amorphous-phase InGaZnO4, Ga atom (bonded to 4 O at 1.83 to 1.93 Å), non-defective cell, melt-quench realization 7 | LAK on r2SCAN geometries (remark: such values missed their lab check; a learned potential made the glass; the sign means little, as η is near 1) | ⁷¹Ga NMR quadrupolar coupling parameter C_Q 21.7 MHz